Relaxed structures from a DFT study of Cd on Ga's site next to interstitial H in GaP (F-43m)

They can include metastable forms and reference structures, such as a clean host or a free molecule. Learned potentials proposed many of the starting structures, and made any amorphous part.

A periodic cell (CdGa127HP128, charge -2), relaxed in DD-r2SCAN (10.7% exact exchange):
257
Lattice="-10.888 10.888 10.888 10.888 -10.888 10.888 10.888 10.888 -10.888" pbc="T T T"
Ga 8.165 10.885 -8.164
P 12.248 6.806 -6.805
P 9.524 9.509 -6.818
Ga 8.153 8.165 -5.442
P 9.489 12.21 -4.187
P 12.246 4.086 -4.08
P 9.524 6.779 -4.113
P 6.782 9.52 -4.093
Ga 10.884 2.727 -2.719
Ga 16.329 2.724 -2.72
Ga 8.16 5.447 -2.727
Ga 13.605 5.453 -2.714
Ga 5.44 8.158 -2.733
Ga 10.861 8.151 -2.74
Ga 2.73 10.886 -2.721
Ga 8.182 10.897 -2.732
Ga 5.447 13.606 -2.717
Ga 2.726 16.33 -2.716
P 6.807 1.363 -1.361
P 12.244 1.363 -1.36
P 17.695 1.361 -1.363
P 4.071 4.072 -1.362
P 9.525 4.089 -1.36
P 14.972 4.084 -1.36
P 1.361 6.805 -1.36
P 6.775 6.778 -1.363
P 12.25 6.814 -1.36
P 9.459 9.44 -1.437
P 4.085 9.522 -1.361
P 1.366 12.243 -1.355
P 6.796 12.255 -1.367
P 4.084 14.975 -1.358
Ga 0 0 0.002
Ga 5.444 0.004 0.001
Ga 10.889 -0.002 0.001
Ga 2.714 2.718 0.002
Ga 8.164 2.729 0.001
Ga 13.606 2.726 -0.003
Ga 0.002 5.443 0.002
Ga 5.429 5.431 -0.002
Ga 10.888 5.458 0
Ga 2.727 8.165 0
Ga 8.154 8.152 -0.034
Ga 0.003 10.885 0.004
Ga 5.452 10.896 -0.007
Ga 2.73 13.61 0.002
P 1.359 -1.358 1.365
P 6.804 -1.358 1.362
P -1.357 1.357 1.364
P 4.085 1.363 1.36
P 9.531 1.365 1.357
P 14.964 1.36 1.352
P 1.362 4.084 1.364
P 6.802 4.084 1.364
P 12.249 4.088 1.361
P -1.359 6.808 1.359
P 4.084 6.805 1.363
P 9.527 6.813 1.362
P 1.363 9.525 1.364
P 6.816 9.534 1.354
P 4.085 12.25 1.366
P 1.363 14.971 1.36
P 6.782 14.981 1.369
P 12.344 9.422 1.466
Ga 5.439 -2.718 2.726
Ga 10.883 -2.716 2.73
Ga 2.724 0.009 2.726
Ga 8.172 0.004 2.716
Ga 13.604 -0.002 2.715
Ga 0.002 2.721 2.732
Ga 5.437 2.73 2.729
Ga 10.889 2.727 2.721
Ga 16.327 2.715 2.715
Ga -2.71 5.443 2.725
Ga 2.725 5.448 2.73
Ga 13.617 5.442 2.729
Ga 8.171 5.453 2.716
Ga 10.915 8.14 2.748
Ga 0.006 8.161 2.727
Ga 5.456 8.178 2.71
Ga -2.722 10.886 2.721
Ga 2.727 10.888 2.723
Ga 8.154 10.922 2.736
Ga 0.001 13.603 2.715
Ga 5.44 13.621 2.73
Ga 2.719 16.337 2.725
Ga -0.004 19.046 2.716
P 6.801 -4.076 4.088
P 12.248 -4.083 4.082
P 4.083 -1.358 4.084
P 9.526 -1.353 4.089
P 14.961 -1.362 4.073
P 1.377 1.371 4.082
P 6.818 1.365 4.07
P 12.248 1.362 4.081
P 17.677 1.357 4.07
P -1.349 4.098 4.082
P 4.073 4.08 4.092
P 9.528 4.084 4.084
P 14.976 4.078 4.086
P -4.075 6.801 4.087
P 1.356 6.8 4.088
P 6.805 6.808 4.08
P 12.253 6.771 4.118
P -1.359 9.53 4.08
P 4.084 9.525 4.083
P 9.527 9.527 4.075
P -4.077 12.247 4.088
P 1.361 12.249 4.083
P 6.775 12.252 4.111
P -1.361 14.959 4.07
P 4.073 14.975 4.092
Ga 5.438 -5.437 5.448
Ga 8.163 -2.717 5.449
Ga 13.607 -2.725 5.439
Ga 0.009 -0.008 5.412
Ga 5.457 0.011 5.428
Ga 10.888 0.005 5.448
Ga 16.327 -0.014 5.438
Ga -2.725 2.726 5.41
Ga 8.166 2.726 5.442
Ga 13.614 2.717 5.446
Ga 5.437 5.45 5.439
Ga -2.71 8.163 5.446
Ga 2.725 8.158 5.44
Ga 8.171 8.172 5.435
Ga 0.002 10.886 5.445
Ga -2.72 13.607 5.444
Ga -0.005 16.319 5.429
Ga 10.883 -5.428 5.457
Ga 2.712 -2.71 5.454
Ga 2.677 2.769 5.494
Ga -5.433 5.437 5.452
Ga 0.053 5.402 5.487
Ga 10.893 5.424 5.465
Ga -5.424 10.882 5.463
Ga 5.429 10.89 5.457
Ga 2.716 13.613 5.45
P 6.802 -6.801 6.81
P 4.08 -4.078 6.808
P 9.527 -4.07 6.817
P 14.961 -4.091 6.801
P 1.358 -1.354 6.809
P 6.803 -1.358 6.805
P 12.251 -1.359 6.805
P 4.11 1.372 6.765
P 9.526 1.363 6.808
P 14.973 1.358 6.801
P -4.074 4.081 6.807
P 6.806 4.088 6.801
P 12.253 4.068 6.821
P -6.8 6.802 6.811
P -1.349 6.806 6.79
P 4.073 6.797 6.808
P 9.528 6.804 6.804
P -4.068 9.523 6.818
P 1.362 9.524 6.804
P 6.802 9.524 6.805
P -6.804 12.248 6.804
P -1.358 12.249 6.807
P 9.525 12.248 6.8
P 4.071 12.25 6.816
P -4.086 14.967 6.801
P 1.263 3.996 6.892
Ga 2.766 0.019 8.139
Ga 2.677 5.394 8.12
Ga 13.604 -5.45 8.163
Ga 8.168 -5.443 8.169
Ga 5.444 -2.722 8.175
Ga 10.889 -2.715 8.173
Ga 8.16 0.003 8.167
Ga 5.437 2.727 8.162
Ga 10.89 2.712 8.176
Ga 8.166 5.446 8.162
Ga -2.725 5.478 8.162
Ga -5.449 8.173 8.173
Ga 0.002 8.156 8.167
Ga 5.437 8.159 8.159
Ga 10.889 8.167 8.161
Ga -2.713 10.886 8.174
Ga 2.714 10.886 8.17
Ga 8.164 10.887 8.16
Ga -5.447 13.608 8.165
Ga -0.317 2.393 8.495
H -1.33 1.453 9.435
P 9.53 -6.807 9.527
P 6.811 -4.088 9.529
P 4.087 -1.372 9.528
P 9.526 -1.356 9.53
P 1.531 1.396 9.492
P 6.8 1.362 9.526
P 4.11 4.123 9.517
P 9.526 4.081 9.525
P -4.099 6.818 9.531
P 1.377 6.806 9.518
P 6.818 6.818 9.523
P 12.248 6.807 9.526
P -6.812 9.536 9.528
P -1.357 9.524 9.531
P 4.085 9.529 9.525
P 9.531 9.532 9.524
P -1.399 4.187 9.566
Ga 8.175 -8.174 10.89
Ga 5.464 -5.462 10.894
Ga 2.743 -2.741 10.916
Ga 8.166 -2.721 10.89
Cd 0.026 -0.019 10.907
Ga 5.434 -0.001 10.889
Ga -2.706 2.733 10.879
Ga 2.766 2.749 10.869
Ga 8.16 2.721 10.885
Ga 10.888 5.44 10.884
Ga -5.449 5.45 10.902
Ga 0.008 5.476 10.897
Ga 5.457 5.46 10.877
Ga -8.172 8.173 10.89
Ga -2.723 8.164 10.892
Ga 2.724 8.162 10.879
Ga 8.172 8.173 10.884
Ga 5.444 10.888 10.884
P 9.526 1.359 12.244
P 1.357 4.079 12.242
P 6.803 4.083 12.247
P 4.083 6.804 12.246
P 9.526 6.799 12.241
P 1.359 9.524 12.246
P 6.804 9.526 12.246
P 6.82 -6.818 12.253
P 4.114 -4.113 12.253
P 6.804 -1.362 12.25
P -1.429 1.438 12.336
P 4.087 1.361 12.26
P -6.815 6.816 12.25
P -1.364 6.818 12.267
Ga 5.449 -2.729 13.617
Ga 2.743 -0.028 13.63
Ga -0.027 2.74 13.626
Ga 5.444 2.713 13.61
Ga -2.735 5.442 13.611
Ga 2.712 5.435 13.598
Ga 8.163 5.439 13.605
Ga 5.439 8.162 13.606
P 4.114 -1.364 15.002
P 1.362 1.361 14.963
P -1.364 4.113 14.998
P 4.08 4.08 14.966
P 6.801 6.8 14.964
Ga 2.729 -2.728 16.335
Ga 0 0 16.318
Ga -2.728 2.727 16.33
Ga 2.717 2.714 16.323
Ga 5.438 5.44 16.326
P 1.361 -1.361 17.689
P 1.358 4.08 17.691
Ga -0.004 2.72 19.049
Ga 2.718 0.003 19.05
P 1.356 1.36 20.414

A periodic cell (CdGa127HP128), relaxed in r2SCAN:
257
Lattice="-10.9039 10.9039 10.9039 10.9039 -10.9039 10.9039 10.9039 10.9039 -10.9039" pbc="T T T"
Ga 10.872 8.1 -8.1
P 6.815 6.817 -6.816
P 12.277 6.773 -6.772
P 9.534 9.546 -6.811
P 6.785 12.27 -6.784
Ga 5.453 5.454 -5.453
Ga 10.9 5.425 -5.424
Ga 8.174 8.177 -5.448
Ga 5.433 10.906 -5.434
P 6.819 4.092 -4.092
P 12.268 4.073 -4.073
P 4.093 6.823 -4.093
P 9.54 6.814 -4.087
P 6.813 9.544 -4.087
P 4.076 12.268 -4.077
Ga 5.456 2.73 -2.73
Ga 10.902 2.717 -2.716
Ga 16.359 2.722 -2.722
Ga 13.629 5.448 -2.72
Ga 2.733 5.461 -2.73
Ga 8.178 5.453 -2.724
Ga 5.454 8.181 -2.725
Ga 10.903 8.176 -2.724
Ga 2.719 10.903 -2.719
Ga 8.178 10.904 -2.727
Ga 5.45 13.628 -2.725
P 1.492 1.484 -1.484
P 6.814 1.364 -1.364
P 12.269 1.359 -1.359
P 17.725 1.362 -1.362
P 4.119 4.119 -1.366
P 9.54 4.088 -1.361
P 14.992 4.089 -1.361
P 1.363 6.814 -1.364
P 6.826 6.828 -1.364
P 12.266 6.815 -1.362
P 4.087 9.541 -1.362
P 9.543 9.544 -1.364
P 1.359 12.268 -1.36
P 6.815 12.266 -1.363
P 4.09 14.991 -1.363
Ga 5.456 -0.001 0.001
Ga 10.904 0 0
Ga 16.356 0.003 -0.003
Ga 8.177 2.725 0
Ga 13.63 2.726 0.002
Ga 2.752 2.767 -0.008
Ga 5.469 5.471 -0.002
Ga 10.903 5.452 0.001
Ga 2.725 8.177 -0.001
Ga 8.184 8.185 0.001
Ga -0.001 10.903 0
Ga 5.452 10.903 0
Ga 2.727 13.628 0
Ga 0.001 16.352 0.001
H 0.778 -0.778 0.778
P 6.817 -1.364 1.364
P 12.269 -1.358 1.359
P 17.713 -1.363 1.363
P 4.092 1.37 1.358
P 9.539 1.36 1.36
P 14.993 1.364 1.364
P 1.362 4.094 1.363
P 6.816 4.091 1.361
P 12.266 4.088 1.362
P -1.365 6.814 1.364
P 4.089 6.816 1.361
P 9.541 6.816 1.363
P 1.358 9.539 1.359
P 6.815 9.542 1.363
P -1.36 12.268 1.36
P 4.088 12.266 1.362
P 1.363 14.99 1.364
P -1.485 1.484 1.493
P 1.587 -1.588 1.588
Ga 5.469 -2.732 2.732
Ga 10.904 -2.716 2.717
Ga 16.353 -2.725 2.725
Ga 8.179 0.001 2.728
Ga 13.631 0.001 2.726
Ga 5.455 2.73 2.727
Ga 10.904 2.719 2.719
Ga 16.346 2.73 2.734
Ga 8.178 5.45 2.723
Ga -2.731 5.461 2.734
Ga 2.724 5.455 2.725
Ga 13.626 5.454 2.726
Ga -0.002 8.177 2.726
Ga 5.449 8.178 2.722
Ga 10.902 8.179 2.728
Ga -2.72 10.903 2.719
Ga 2.716 10.904 2.716
Ga 8.177 10.903 2.727
Ga -0.001 13.628 2.728
Ga 5.455 13.625 2.726
Ga 2.731 16.338 2.732
Ga 2.803 0.031 2.804
Ga 19.041 0.008 2.753
Ga -0.009 2.767 2.753
P 6.823 -4.095 4.095
P 12.268 -4.072 4.073
P 4.131 -1.373 4.132
P 9.541 -1.362 4.089
P 14.991 -1.361 4.09
P 1.358 1.37 4.093
P 6.817 1.363 4.09
P 12.267 1.362 4.088
P -1.367 4.119 4.12
P 4.087 4.089 4.087
P 9.539 4.077 4.077
P 14.985 4.093 4.094
P -4.094 6.823 4.094
P 1.361 6.816 4.09
P 6.81 6.81 4.082
P 12.264 6.814 4.088
P -1.363 9.541 4.088
P 4.072 9.539 4.073
P 9.539 9.54 4.09
P -4.077 12.268 4.077
P 1.362 12.266 4.089
P 6.815 12.266 4.089
P -1.363 14.991 4.09
P 4.095 14.984 4.095
Ga 10.903 -5.426 5.426
Ga 13.629 -2.722 5.45
Ga 10.901 5.434 5.433
Ga 2.722 8.178 5.45
Ga 8.173 8.171 5.443
Ga -5.435 10.906 5.433
Ga 5.425 10.904 5.426
Ga 5.456 -5.457 5.457
Ga 2.731 -2.732 5.47
Ga 8.183 -2.726 5.456
Ga 0.001 -0.001 5.457
Ga 5.479 0.003 5.48
Ga 10.904 0.001 5.453
Ga -2.731 2.73 5.456
Ga 2.726 2.73 5.456
Ga 8.179 2.725 5.451
Ga 13.626 2.725 5.454
Ga -5.454 5.454 5.454
Ga -0.003 5.471 5.47
Ga 5.45 5.45 5.451
Ga -2.726 8.181 5.454
Ga -0.001 10.903 5.453
Ga -2.725 13.628 5.451
Ga 2.725 13.625 5.456
P 6.818 -6.818 6.818
P 12.278 -6.769 6.77
P 4.095 -4.095 6.824
P 9.542 -4.089 6.816
P 1.363 -1.364 6.818
P 6.83 -1.365 6.831
P 12.266 -1.363 6.816
P -1.364 1.364 6.814
P 4.09 1.363 6.817
P 9.542 1.363 6.816
P -4.092 4.092 6.82
P 1.36 4.091 6.817
P 6.811 4.084 6.812
P 12.264 4.087 6.813
P -6.817 6.817 6.816
P -1.364 6.828 6.827
P 4.081 6.81 6.811
P 9.537 6.785 6.785
P -4.088 9.544 6.813
P 1.362 9.542 6.816
P 6.769 9.529 6.77
P -6.785 12.27 6.785
P -1.364 12.266 6.816
P 4.088 12.266 6.816
Ga 10.935 -8.126 8.126
Ga 10.895 8.151 8.137
Ga 8.125 10.872 8.126
Ga 8.181 -5.455 8.182
Ga 5.455 -2.726 8.184
Ga 10.905 -2.727 8.178
Ga 2.727 0.001 8.18
Ga 8.187 0.001 8.188
Ga -0.001 2.725 8.177
Ga 5.45 2.725 8.18
Ga 10.903 2.727 8.179
Ga 2.722 5.45 8.179
Ga 8.173 5.448 8.174
Ga 13.63 5.448 8.174
Ga -2.725 5.453 8.179
Ga -5.448 8.177 8.174
Ga 0.001 8.185 8.185
Ga 5.443 8.171 8.174
Ga -2.727 10.904 8.179
Ga 2.726 10.903 8.178
P 9.419 9.411 9.42
P 9.541 -6.822 9.542
P 6.815 -4.089 9.543
P 4.088 -1.362 9.542
P 9.544 -1.365 9.545
P 1.359 1.36 9.54
P 6.815 1.363 9.543
P -1.362 4.088 9.541
P 4.076 4.077 9.54
P 9.539 4.09 9.54
P -4.087 6.814 9.541
P 1.363 6.816 9.542
P 6.785 6.785 9.538
P 12.261 6.811 9.535
P -6.811 9.546 9.535
P -1.365 9.544 9.544
P 4.089 9.54 9.54
Cd 10.532 -10.532 10.533
Ga 8.125 -8.126 10.936
Ga 10.9 -5.452 10.901
Ga 5.425 -5.426 10.904
Ga 2.716 -2.716 10.904
Ga 8.177 -2.727 10.905
Ga -0.001 0 10.905
Ga 5.452 0.001 10.905
Ga -2.717 2.717 10.903
Ga 2.719 2.719 10.905
Ga 8.178 2.727 10.904
Ga -5.425 5.425 10.901
Ga 5.433 5.434 10.902
Ga 0 5.452 10.904
Ga -8.101 8.1 10.873
Ga -2.725 8.176 10.904
Ga 2.727 8.179 10.903
Ga 8.137 8.151 10.896
P 6.769 -6.769 12.279
P 4.072 -4.072 12.269
P 1.358 -1.358 12.269
P 6.815 -1.363 12.266
P -1.36 1.359 12.269
P 4.087 1.362 12.267
P -4.074 4.073 12.269
P 1.362 4.088 12.267
P 6.813 4.087 12.265
P -6.773 6.773 12.277
P -1.363 6.815 12.266
P 4.087 6.814 12.265
P 9.534 6.811 12.262
Ga 5.449 -2.722 13.63
Ga 2.725 0.001 13.632
Ga 0.001 2.726 13.631
Ga 5.454 2.725 13.627
Ga -2.721 5.448 13.63
Ga 8.174 5.448 13.631
Ga 2.725 5.454 13.626
P 4.089 -1.361 14.992
P 1.363 1.364 14.994
P -1.362 4.089 14.993
P 4.093 4.093 14.986
Ga 2.733 2.73 16.347
Ga 2.724 -2.725 16.354
Ga -0.004 0.003 16.356
Ga -2.723 2.722 16.36
P 1.362 -1.363 17.714
P -1.363 1.362 17.726
Ga 2.752 0.008 19.041

A periodic cell (CdGa127HP128, charge -2), relaxed in r2SCAN:
257
Lattice="-10.9039 10.9039 10.9039 10.9039 -10.9039 10.9039 10.9039 10.9039 -10.9039" pbc="T T T"
Ga 8.177 10.9 -8.175
P 12.266 6.816 -6.814
P 9.538 9.523 -6.828
Ga 8.165 8.177 -5.45
P 9.503 12.229 -4.194
P 12.264 4.092 -4.086
P 9.538 6.789 -4.119
P 6.792 9.534 -4.099
P 4.091 12.264 -4.093
Ga 10.9 2.731 -2.723
Ga 16.353 2.728 -2.724
Ga 8.172 5.455 -2.731
Ga 13.624 5.461 -2.718
Ga 5.448 8.17 -2.737
Ga 10.877 8.163 -2.744
Ga 2.734 10.902 -2.725
Ga 8.194 10.913 -2.737
Ga 5.455 13.625 -2.721
Ga 2.73 16.354 -2.72
P 6.817 1.365 -1.363
P 12.262 1.365 -1.362
P 17.721 1.363 -1.365
P 4.077 4.078 -1.364
P 9.539 4.095 -1.362
P 14.994 4.09 -1.362
P 1.363 6.815 -1.362
P 6.785 6.788 -1.365
P 12.268 6.824 -1.362
P 4.091 9.536 -1.363
P 9.473 9.455 -1.439
P 1.368 12.261 -1.357
P 6.808 12.273 -1.369
P 4.091 14.997 -1.36
Ga 0 0 0.002
Ga 5.452 0.004 0.001
Ga 10.904 -0.002 0.001
Ga 2.718 2.722 0.002
Ga 8.176 2.733 0.001
Ga 13.625 2.73 -0.003
Ga 5.436 5.439 -0.002
Ga 0.002 5.451 0.002
Ga 10.904 5.466 0
Ga 2.731 8.177 0
Ga 8.166 8.164 -0.034
Ga 0.003 10.9 0.004
Ga 5.46 10.912 -0.008
Ga 2.734 13.629 0.002
P 1.361 -1.36 1.367
P 6.814 -1.36 1.364
P -1.359 1.359 1.366
P 4.091 1.366 1.362
P 9.545 1.367 1.358
P 14.986 1.362 1.354
P 1.364 4.09 1.366
P 6.811 4.09 1.367
P 12.267 4.094 1.363
P -1.361 6.818 1.361
P 4.09 6.815 1.365
P 9.541 6.824 1.363
P 1.365 9.538 1.366
P 6.826 9.548 1.356
P 4.091 12.267 1.368
P 1.365 14.993 1.362
P 6.792 15.003 1.37
P 12.361 9.437 1.467
Ga 5.447 -2.722 2.73
Ga 10.899 -2.72 2.735
Ga 2.728 0.009 2.73
Ga 8.184 0.004 2.719
Ga 13.623 -0.002 2.719
Ga 0.002 2.725 2.736
Ga 5.445 2.734 2.734
Ga 10.905 2.731 2.725
Ga 16.35 2.719 2.719
Ga 13.637 5.449 2.733
Ga -2.714 5.451 2.729
Ga 2.729 5.456 2.735
Ga 8.183 5.461 2.72
Ga 0.006 8.172 2.732
Ga 5.464 8.19 2.714
Ga -2.726 10.902 2.725
Ga 2.731 10.904 2.727
Ga 8.166 10.938 2.74
Ga 0.001 13.623 2.719
Ga 5.448 13.641 2.734
Ga 2.723 16.361 2.729
Ga -0.005 19.073 2.72
Ga 10.931 8.152 2.752
P 6.811 -4.082 4.094
P 12.266 -4.089 4.088
P 4.089 -1.36 4.09
P 9.54 -1.355 4.095
P 14.983 -1.364 4.079
P 1.378 1.372 4.088
P 6.828 1.367 4.076
P 12.266 1.364 4.087
P 17.702 1.359 4.076
P -1.351 4.104 4.088
P 4.078 4.086 4.099
P 9.542 4.091 4.09
P 14.998 4.084 4.092
P -4.081 6.811 4.093
P 1.358 6.809 4.095
P 6.815 6.818 4.086
P 12.271 6.781 4.123
P -1.361 9.544 4.086
P 4.09 9.539 4.089
P 9.541 9.541 4.08
P -4.083 12.265 4.094
P 1.363 12.266 4.089
P 6.785 12.269 4.116
P -1.363 14.981 4.076
P 4.079 14.997 4.097
Ga 13.627 -2.729 5.447
Ga 0.008 -0.009 5.42
Ga 5.465 0.011 5.436
Ga 16.35 -0.014 5.446
Ga -2.729 2.73 5.418
Ga 5.445 5.457 5.447
Ga 2.729 8.17 5.448
Ga 8.183 8.184 5.443
Ga -0.005 16.343 5.436
Ga 5.446 -5.445 5.456
Ga 10.899 -5.436 5.465
Ga 2.716 -2.713 5.462
Ga 8.174 -2.72 5.457
Ga 10.904 0.005 5.456
Ga 8.178 2.73 5.45
Ga 13.634 2.721 5.454
Ga 2.68 2.772 5.503
Ga -5.441 5.445 5.46
Ga 0.052 5.409 5.495
Ga 10.91 5.431 5.473
Ga -2.714 8.175 5.453
Ga -5.432 10.898 5.471
Ga 0.002 10.902 5.453
Ga 5.436 10.906 5.466
Ga -2.724 13.627 5.452
Ga 2.72 13.633 5.458
P 6.812 -6.811 6.819
P 4.086 -4.084 6.818
P 9.541 -4.076 6.827
P 14.983 -4.097 6.811
P 1.359 -1.355 6.82
P 6.812 -1.36 6.815
P 12.269 -1.361 6.815
P 4.116 1.373 6.775
P 9.54 1.365 6.818
P -4.079 4.087 6.817
P 6.816 4.094 6.811
P 12.271 4.073 6.831
P -6.81 6.812 6.821
P -1.351 6.816 6.801
P 4.078 6.806 6.819
P 9.542 6.814 6.814
P -4.074 9.537 6.828
P 1.364 9.538 6.814
P 6.811 9.538 6.814
P -6.814 12.266 6.814
P -1.36 12.267 6.817
P 4.077 12.268 6.827
P 9.539 12.266 6.81
P -4.092 14.989 6.811
P 1.263 3.999 6.905
Ga 2.68 5.401 8.132
Ga 8.18 -5.451 8.181
Ga 13.624 -5.458 8.175
Ga 5.452 -2.726 8.187
Ga 10.905 -2.718 8.185
Ga 2.771 0.019 8.151
Ga 8.172 0.003 8.179
Ga 5.445 2.731 8.174
Ga 10.906 2.716 8.188
Ga -2.729 5.487 8.175
Ga 8.178 5.454 8.174
Ga -5.457 8.185 8.185
Ga 0.002 8.168 8.179
Ga 5.445 8.171 8.17
Ga 10.905 8.179 8.173
Ga -2.717 10.902 8.186
Ga 2.718 10.902 8.182
Ga 8.176 10.903 8.172
Ga -5.455 13.628 8.176
Ga -0.311 2.402 8.502
H -1.325 1.458 9.446
P 12.262 -9.542 9.539
P 9.543 -6.817 9.541
P 6.821 -4.094 9.544
P 4.093 -1.374 9.542
P 9.54 -1.358 9.544
P 1.534 1.397 9.507
P 6.81 1.364 9.54
P 4.116 4.129 9.531
P 9.54 4.086 9.539
P -4.106 6.829 9.545
P 1.378 6.816 9.532
P 6.828 6.828 9.537
P 12.266 6.817 9.54
P -6.822 9.55 9.542
P -1.359 9.538 9.545
P 4.091 9.542 9.539
P 9.545 9.546 9.538
P -1.401 4.194 9.579
Ga 8.186 -8.186 10.906
Ga 5.472 -5.471 10.91
Ga 2.747 -2.746 10.932
Ga 8.178 -2.725 10.906
Cd 0.026 -0.018 10.923
Ga 5.442 -0.001 10.905
Ga -2.71 2.738 10.895
Ga 8.172 2.725 10.901
Ga 2.771 2.753 10.885
Ga 10.904 5.448 10.899
Ga -5.458 5.459 10.919
Ga 0.008 5.485 10.913
Ga 5.465 5.468 10.893
Ga -8.184 8.185 10.906
Ga -2.727 8.176 10.908
Ga 2.728 8.174 10.895
Ga 8.184 8.185 10.9
Ga 5.452 10.904 10.9
P 6.83 -6.828 12.271
P 4.12 -4.119 12.27
P 6.814 -1.364 12.268
P 4.093 1.362 12.278
P 9.54 1.36 12.262
P 1.359 4.084 12.259
P 6.812 4.089 12.264
P -6.825 6.826 12.268
P -1.366 6.828 12.285
P 4.089 6.814 12.264
P 9.54 6.809 12.259
P 1.361 9.537 12.264
P 6.814 9.54 12.264
P -1.431 1.439 12.353
Ga 5.457 -2.733 13.637
Ga 2.747 -0.028 13.65
Ga -0.027 2.744 13.645
Ga 5.453 2.717 13.63
Ga -2.739 5.45 13.631
Ga 2.716 5.442 13.617
Ga 8.174 5.447 13.625
Ga 5.447 8.174 13.626
P 4.12 -1.366 15.024
P 1.364 1.363 14.984
P -1.366 4.119 15.019
P 4.086 4.086 14.988
P 6.811 6.81 14.986
Ga 0 0 16.342
Ga 2.72 2.718 16.347
Ga 5.446 5.448 16.35
Ga 2.733 -2.732 16.359
Ga -2.732 2.731 16.354
P 1.363 -1.362 17.714
P 1.36 4.086 17.716
Ga 2.721 0.003 19.078
Ga -0.004 2.724 19.077
